Crystal	Space group	Theory	Remark	Result
VFeNaS3	P21/m, #11	r²SCAN	-	shortest Fe–S bond length 2.20 Å; shortest V–S bond length 2.46 Å; shortest Na–S bond length 2.77 Å
UPH	P-6m2, #187	r²SCAN	-	barycentre of the filled part of the H 1s band referenced to the Fermi energy -4.16 eV
BaSeF6	R-3m, #166	r²SCAN	elastically unstable	volumetric mass density 4.43 g/cm^3
In2SnS5	P1	r²SCAN+rVV10	-	m_e* 0.30 m₀
C6H11N3O6	P-1	r²SCAN+rVV10	-	shortest H–O bond length 0.97 Å; shortest C–H bond length 1.08 Å; shortest C–O bond length 1.22 Å; shortest O–N bond length 1.24 Å; shortest C–N bond length 1.35 Å
ThTeS	Pnma, #62	r²SCAN+rVV10	-	m_e* 0.73 m₀
Al2Pt2Mg	Pmmn, #59	r²SCAN	-	width of the hyperbolic frequency range 0.00 eV; absorptive part ε_2 of the interband dielectric function averaged from 800 to 2500 nm 40
NiPt5	Cmmm	r²SCAN	-	fractional change in magnetic moment per fractional change in volume 1.02; modulus of hydrostatic compression 235 GPa
Ga2ZnCuBa	I-4m2, #119	r²SCAN	-	Ba-5d N(E_F) per eV per Ba atom 0.80; Cu-3d N(E_F) per eV per Cu atom 0.14; Zn-3d N(E_F) per eV per Zn atom 0.016; Ga-4s N(E_F) per eV per Ga atom 0.053; Ga-4p N(E_F) per eV per Ga atom 0.83
ScPd5Zn4	P4/mmm	r²SCAN	-	interband ε_2 at 0.5 eV 81; interband ε_2 at 0.75 eV 41; interband ε_2 at 1 eV 24; interband ε_2 at 1.25 eV 17; interband ε_2 at 1.5 eV 14; interband ε_2 at 2 eV 9.8
PaGaSr2O6	P21/c, #14	r²SCAN shifted to the HSE06 gap	-	n(0) 1.93; high-frequency dielectric constant ε_∞ 3.73; n(589 nm) 1.96; zero-frequency electronic birefringence Δn(0) 0.011; refractive-index anisotropy at 589 nm 0.012; ν_d 47
UBa2K2S6	C2/m, #12	r²SCAN+rVV10	-	shortest U–S bond length 2.55 Å; shortest Ba–S bond length 3.09 Å; shortest K–S bond length 3.16 Å
Pa2CoS6	P21/c, #14	r²SCAN	-	T_Curie 28 K; mean-field ordering temperature 36 K; Curie-Weiss temperature θ_CW 36 K; magnon energy bandwidth 33 meV; quadratic spin-wave dispersion coefficient 116 meV Å²; exchange stiffness coefficient 0.26 pJ/m
Ti2TeS2	P21/m	HSE	-	size of the largest magnetic moment inside any titanium atomic sphere 0.76 μB
La2H4S	R-3m, #166	r²SCAN	-	shortest La–H bond length 2.33 Å; shortest H–S bond length 3.00 Å
Cs2TlTaO4	Imm2	r²SCAN	-	mean net atomic charge of Cs from Bader analysis 0.85 e; mean net atomic charge of Tl from Bader analysis 0.70 e; mean net atomic charge of Ta from Bader analysis 2.72 e; mean net atomic charge of O from Bader analysis -1.28 e